Calculated properties

According to PET-OMat-S (machine-learned potential), a tetragonal Hf3Mn2Ir(101) slab in P4/mmm, #123 (12.0 Å slab) has a surface energy per unit area of 2.17 J/m².

At the optPBE-vdW level, a CrB-type YGe(100) slab in Cmcm, #63 (8.5 Å slab) (remark: doubtful: it includes the strain energy of another functional's geometry) shows a surface energy per unit area of 1.60 J/m².

At the EAM (force field) level, a trigonal ZrNiAuAl(10-10) slab in P-3m1, #164 (3.7 Å slab) shows a surface energy per unit area of 1.63 J/m².

According to GGA-PBEsol, a monoclinic Pd2Au6Al(110) slab in C2/m, #12 (8.7 Å slab) has a surface energy per unit area of 1.41 J/m².

According to r2SCAN+SOC, a trigonal CsCaSbCl6(11-20) slab in P312, #149 (10.5 Å slab) (remark: doubtful: it includes the strain energy of another functional's geometry) has a surface energy per unit area of 0.19 J/m².

According to r2SCAN+D3(BJ)-ATM+SOC, an orthorhombic Lu2S2Te(010) slab in Immm, #71 (7.8 Å slab) (remark: doubtful: it includes the strain energy of another functional's geometry) has a surface energy per unit area of 0.59 J/m².

According to AM05, a tetragonal Ni3AuZn2(101) slab in P4/mmm, #123 (8.0 Å slab) (remark: doubtful: it includes the strain energy of another functional's geometry) has a surface energy per unit area of 2.36 J/m².

At the rSCAN level, the (001) surface of RuAl2 in Fddd (6.6 Å film) (remark: doubtful: it includes the strain energy of another functional's geometry) shows a surface energy per unit area of 2.02 J/m².

According to HSE, the (11-20) surface of ZrAgAl in P-6m2 (6.7 Å film) (remark: doubtful: it includes the strain energy of another functional's geometry) has a surface energy per unit area of 1.68 J/m².

According to GGA-PBEsol, the (110) surface of In2AlAs3 in Cmc21 (8.2 Å film) has a surface energy per unit area of 0.55 J/m².

According to vdW-DF2, a tetragonal FeRh2Pt(100) slab in I-4m2, #119 (7.6 Å slab) (remark: doubtful: it includes the strain energy of another functional's geometry) has a surface energy per unit area of 1.65 J/m².

According to vdW-DF3-opt2, a tetragonal Ba2La4As3N2(101) slab in I4/mmm, #139 (9.5 Å slab) (remark: doubtful: it includes the strain energy of another functional's geometry) has a surface energy per unit area of 0.79 J/m².

According to HSE, an orthorhombic Ag2Cu3Al8(110) slab in Cmmm, #65 (13.7 Å slab) (remark: doubtful: it includes the strain energy of another functional's geometry) has a surface energy per unit area of 1.09 J/m².

According to r²SCAN, the (100) surface of Sr2Zn3As2O2 in I4/mmm (6.1 Å film) has a surface energy per unit area of 1.00 J/m².

According to r2SCAN+SOC, an orthorhombic MgY6Ru5(001) slab in Immm, #71 (14.4 Å slab) (remark: doubtful: it includes the strain energy of another functional's geometry) has a surface energy per unit area of 1.66 J/m².

According to r²SCAN, an orthorhombic Au3Ag4(010) slab in Immm, #71 (6.1 Å slab) has a surface energy per unit area of 1.08 J/m².